Simulation summary

Calculations on NaHfW3Si8N16 (P-6m2, hexagonal) with r²SCAN yield a theoretical band gap of 0.00 eV.

Calculations on RuSO4 (Cmcm) with HSE yield a theoretical band gap of 2.76 eV.